First-principles data

ωB97M-V//r2SCAN+rVV10 predicts that the etch step (*O)3Si(OH) + HF(g) + HF(g) → (*O)3SiF + HF(g) + H2O(g) (HF replacing OH, with a second HF as the proton's relay) on amorphous SiO2 with 4.1 OH per nm² (at a site where one Si atom starts bonded to O at 1.60, O at 1.63, O at 1.64, O at 1.64 Å, 1.45 nm² cell) (remark: r2SCAN+rVV10 missed its lab check on barriers; one patch of a glass that a learned potential made; one site of one small amorphous model; the surface is metastable, as it has a lower form) has a forward activation barrier starting from the adsorbed reactant of 0.80 eV, a saddle-point energy relative to the separated reactants of -0.35 eV, a transition-state energy relative to the adsorbed products of 1.12 eV and a max_(i<j) (Ej − Ei) along the reaction path, including desorption of 1.20 eV. ωB97M-V//r2SCAN+rVV10 gives the etch step (*Si)2(*SiH)Si(OH) + HCl(g) → (*Si)2(*SiH)SiCl + H2O(g) (HCl replacing OH) on Si(100)-(2×1), with one OH and one H on each dimer, and every OH on the same side of the row (1.18 nm² cell) (remark: r2SCAN+rVV10 missed its lab check on barriers) a forward activation barrier starting from the adsorbed reactant of 0.53 eV, a saddle-point energy relative to the separated reactants of 0.10 eV and a transition-state energy relative to the adsorbed products of 0.80 eV.